First-principles data

When silicon disulfide (SiS2) in C2/c, No. 15 is calculated with r2SCAN+rVV10, without spin-orbit coupling, over all directions, the electron effective mass is 0.78 m_0. We ran r2SCAN+rVV10 on TlIn2B3O9 in C2/c, No. 15 and found that its electron effective mass is 0.50 m_0. We ran r2SCAN, without spin-orbit coupling, over all directions on zirconium germanate (ZrGeO4) in I4_1/a, No. 88 and found that its electron effective mass is 1.22 m_0. When SnCaF6 in P2_1/c, No. 14 is calculated with r²SCAN, the electron effective mass is 0.80 m_0.